amorphous SiO2 with a methylated surface, used as a model of SiOCH, having 2.8 Si-CH3 and 1.4 OH per square nanometer, reaction O-H* + Ru(EtCp)(NC4H4) → O-Ru(EtCp)* + pyrrole (Ru(EtCp)(NC4H4) = (ethylcyclopentadienyl)(pyrrolyl)ruthenium) at a full inhibitor layer of acetic acid (bound by AcOH + OH* → C2H3O2* + H2O; 0.7 per nm²), lateral cell area 1.45 nm², under 10 Pa of gas by transition-state theory on rev-vdW-DF2//r²SCAN+rVV10 (remark: not checked against measurements; no saddle was found; one patch of a glass that a learned potential made; the products lie above the transition state; the slab may have a lower form; with estimated vibrations) => lg of the reactive collision probability at the surface at 250 °C -14.9
gas-phase reaction Hf(CH3O)(MeCp)2(CH3) + HOSiH2OSiH2OH → Hf(OSiH2OSiH2OH)(CH3O)(MeCp)(CH3) + MeCpH, second reactant: a molecular model of a pair of neighbouring silanols; surface modeled: silica; MeCpH: 1-methylcyclopentadiene by transition-state theory with Eckart tunneling on ωB97M-V//ωB97X-D3(BJ) (remark: not checked against measurements; a proton relay through the neighboring OH wasn't searched, and can be far lower) => high-pressure-limit log₁₀(reaction efficiency per collision) at 100 °C -11.7, high-pressure-limit log₁₀(reaction efficiency per collision) at 200 °C -11.0, high-pressure-limit log₁₀(reaction efficiency per collision) at 300 °C -10.5, high-pressure-limit log₁₀(reaction efficiency per collision) at 400 °C -10.1
the gas-phase protolysis Rh(CH2CHCH2)3 + HCl → Rh(CH2CHCH2)2Cl + CH3CHCH2 by transition-state theory with Eckart tunneling on ωB97M-V//ωB97X-D3(BJ) (remark: this method missed its lab check on rates) => high-pressure-limit log₁₀(reaction efficiency per collision) at 100 °C -10.3, high-pressure-limit log₁₀(reaction efficiency per collision) at 200 °C -9.1, high-pressure-limit log₁₀(reaction efficiency per collision) at 300 °C -8.3, high-pressure-limit log₁₀(reaction efficiency per collision) at 400 °C -7.7
bare Ru(0001), reaction Al(iBu)3 → AlC4H9* + C4H9* + C4H9* (in which further bonds part too; Al(iBu)3 = triisobutylaluminium), 1.57 nm² cell, gas at 10 Pa by transition-state theory on r²SCAN+rVV10 (remark: this method missed its lab check on sticking probabilities; an upper limit; no saddle was found) => lg of the reactive collision probability at the surface at 250 °C 0.0
pristine TiN(100), reaction [C2H5O]* + Ru(EtCp)2 → EtCp* + [C2H5O]Ru(EtCp) (Ru(EtCp)2 = bis(ethylcyclopentadienyl)ruthenium) at a full inhibitor layer of ethanol (bound by EtOH → C2H5O* + ½ H2; 6.7 per nm²), less one molecule per cell,, lateral cell area 1.78 nm², under 10 Pa of gas by transition-state theory on optB88-vdW//r²SCAN+rVV10 (remark: not checked against measurements; a lower path may exist; from a constrained structure, not a true saddle; with estimated vibrations) => lg of the reactive collision probability at the surface at 250 °C -54.7
clean Cu(111), reaction [C2F3O2]* + Ru(tmm)(CO)3 → [C2F3O2]Ru(tmm)(CO)2* + CO (Ru(tmm)(CO)3 = tricarbonyl(trimethylenemethane)ruthenium) at a full inhibitor layer of CF3COOH (bound by CF3COOH → C2O2F3* + ½ H2; 6.1 per nm²), less one molecule per cell,, lateral cell area 1.48 nm², under 10 Pa of gas by transition-state theory on optB88-vdW//r²SCAN+rVV10 (remark: not checked against measurements; no saddle was found; the products lie above the transition state; with estimated vibrations) => lg of the reactive collision probability at the surface at 250 °C -19.7
the gas-phase abstraction ReF6 + H → ReF5 + HF by transition-state theory with Eckart tunneling on ωB97M-V//ωB97X-D3(BJ) (remark: not checked against measurements; strong spin-orbit coupling is left out) => high-pressure-limit log₁₀(reaction efficiency per collision) at 100 °C -5.1, high-pressure-limit log₁₀(reaction efficiency per collision) at 200 °C -4.4, high-pressure-limit log₁₀(reaction efficiency per collision) at 300 °C -3.9, high-pressure-limit log₁₀(reaction efficiency per collision) at 400 °C -3.6
amorphous Si3N4 with surface densities of 4.3 NH2 and 4.3 NH per nm², reaction Mo(PhEt)2 → Mo(PhEt)* + PhEt (Mo(PhEt)2 = bis(ethylbenzene)molybdenum) at a full inhibitor layer of butanal (bound by butanal → C4H8O*; 0.9 per nm²), lateral cell area 1.16 nm², under 10 Pa of gas by transition-state theory on HSE06-D3(BJ)//r²SCAN+rVV10 (remark: not checked against measurements; from a constrained structure, not a true saddle; its edge-sharing tetrahedra may be unusually reactive; one patch of a glass that a learned potential made; the slab has a lower form; with estimated vibrations) => lg of the reactive collision probability at the surface at 250 °C -13.1